First-principles data

Crystal  Space group  Case  Theory  Volume per atom [Å3/atom]
NbSn2S3Se3  R3  at 4 GPa  r²SCAN+rVV10  22.2